Simulation summary

DFT-PBEsol run on C2N3Nb4W (space group P3m1, no. 156), C-site O (site 1 of 2), 1 of 8 replaced finished: energy of substitution = -3.9 eV